Calculated properties

At the DFT (PBEsol) level, a neutral Ir-on-Pt antisite (next to 2 Ir and 10 Pt) in IrPt7 (Fm-3m) (32-atom cell, Pt-rich) (remark: doubtful) shows an E_form of -0.24 eV. According to DFT-LDA, ordered In₀.₂Ga₀.₂Al₀.₆Sb(010) (Cm) (8.8 Å slab) has a theoretical minimum direct energy gap of 0.817 eV. At the rVV10 level, Pt₄VS₃Se₇ (Cm) shows a net magnetization of 0.09 μB per atom. At the r2SCAN meta-GGA level, NbZr₃C₂N₂(112̄0) (P6̄m2) (6.3 Å slab) shows an average nearest-neighbour interatomic distance of 2.138 Å, a slab thickness d between the centres of the outermost atoms of 4.841 Å and a minimum atomic pair distance r_min of 2.056 Å. According to r2SCAN+SOC, the point defect S_{P} in V₂BaP₂ (I4/mmm) (1 out of 10) has a DOS within ~0.4 eV of EF of 0.620 states/eV per atom. At the DFT (PBEsol) level, the point defect Vac_{Hf}× in CuHf₄Si (P4/mcc) (cell size N_atoms = 24) shows a DOS within ~0.4 eV of EF of 0.953 states/eV per atom. At the HSE06@PBE level, ordered Si₀.₅Ge₀.₅(010) (Cm) (7.9 Å thick hydrogen-passivated film) shows a theoretical electronic band gap of 1.82 eV. Experiment gives Si0.5Ge0.5 (alloy, amorphous) an optical gap of 1.43 eV (film, hydrogenated a-Si,Ge:H, about 50 at.% Ge, magnetron sputtered, Tauc plot). At the HSE06 hybrid DFT level, MgCuP (F-43m) shows a theoretical electronic band gap of 1.61 eV.